{"compound": "a-InZnO (In:Zn = 1:3)", "system": "O atom (bonded to 4 Zn; 3.91 Å from the defect) at an O vacancy (charge 0; the missing O was bonded to 4 Zn; nearest metals Zn at 1.6 Å, Zn at 1.8 Å, Zn at 1.9 Å, Zn at 2.1 Å and Zn at 3.5 Å)", "method": "DFT (r2SCAN)", "remark": "such values missed their lab check; a learned potential made the glass", "¹⁷O quadrupolar coupling constant C_Q [MHz]": -1.88, "quadrupolar asymmetry": 0.28}
{"compound": "a-InGaO (In:Ga = 2:1)", "system": "O atom (bonded to 3 In and 1 Ga; 2.38 Å from the defect) at an O vacancy holding one H (charge +1; as H on metal; the missing O was bonded to 2 In and 1 Ga; nearest metals Ga at 2.0 Å, In at 2.1 Å, In at 2.2 Å, In at 3.4 Å and In at 3.6 Å)", "method": "DFT (r2SCAN)", "remark": "such values missed their lab check; a learned potential made the glass; includes a lasting rearrangement of the glass", "¹⁷O quadrupolar coupling constant C_Q [MHz]": 1.93, "quadrupolar asymmetry": 0.68}
{"compound": "RhAl", "space_group": "Pm-3m", "system": "S trapped at a vacancy of Rh, S next to 8 Al and 5 Rh", "method": "DFT (r2SCAN)", "Bader charge on S [e]": -1.59, "volume of the S atom's Bader basin [Å^3]": 18.9}
{"compound": "surface reaction TiCl4* → TiCl3* + Cl* on the silicon-terminated (111) face of C54-phase TiSi2 at an initial N(CH3)2 coverage of 3.7 per nm²", "system": "1.36 nm² cell", "method": "rev-vdW-DF2", "remark": "this method missed its lab check on clean surfaces' barriers; the surface itself rearranges; the layer rearranges into a higher form than its reference, and a lower one may exist; it binds differently on the clean surface", "ΔE_TS relative to the clean surface (gas-phase reference for both) [eV]": 1.10}
{"compound": "bare TiN(100)", "system": "ordered monolayer of the carboxylic acid C7H5F9O2 (R-COOH → RCOO* + ½ H2, R = 1H,1H,2H,2H-perfluorohexyl), 2.8 molecules per nm², 1 per cell", "method": "rev-vdW-DF2", "remark": "this kind of calculation missed its lab check; such tilts were far too large", "chain tilt angle from the surface normal [degrees]": 54}
{"compound": "a-In–Ga–Zn–O with cation ratio In:Ga:Zn = 2:3:1", "system": "Zn atom (bonded to 4 O; 3.92 Å from the defect) at an O vacancy with one H 3.9 Å away (charge -1; as H on metal; the missing O was bonded to 1 In, 2 Ga and 1 Zn; the metals nearest to the vacant site are Zn at 1.5 Å, Ga at 1.8 Å, Ga at 2.1 Å, Zn at 2.6 Å and In at 3.6 Å)", "method": "LAK on r²SCAN geometries", "remark": "such values missed their lab check; a learned potential made the glass; metals trap two of the electrons, and in HSE06 such forms are almost never as stable as charge +1", "⁶⁷Zn C_Q [MHz]": 18.1}
{"compound": "non-crystalline In2O3", "system": "O atom (bonded to 4 In; 3.84 Å from the defect) at interstitial H (charge -1; as H on metal; nearest metals In at 1.9 Å, In at 2.0 Å, In at 2.8 Å, In at 3.3 Å and In at 3.6 Å)", "method": "DFT (r2SCAN)", "remark": "not checked against measurements; a learned potential made the glass; usually not the lowest form at this charge; without the cell's charged background, about 0.2 eV higher per unit of positive charge; with the core hole its sign may differ", "O 1s BE shift (initial state only) vs. mean O BE of the defect-free film [eV]": -0.12, "initial-state ΔBE(O 1s) vs. the same atom without the defect [eV]": -0.06}
{"compound": "step MoBr4* + SiCl3* → MoBr3* + SiBrCl3* on the Si-terminated (10-11) facet of hexagonal MoSi2", "method": "harmonic transition-state theory on RPBE//rev-vdW-DF2", "remark": "the surface itself rearranges", "base-10 logarithm of the per-site forward rate constant in s⁻¹ at 200 °C and unit coverages": -6.1, "base-10 logarithm of the per-site forward rate constant in s⁻¹ at 300 °C and unit coverages": -2.8, "base-10 logarithm of the per-site forward rate constant in s⁻¹ at 400 °C and unit coverages": -0.5, "log10(k_rev/s⁻¹) at 300 °C, per site at unit coverages": -4.1}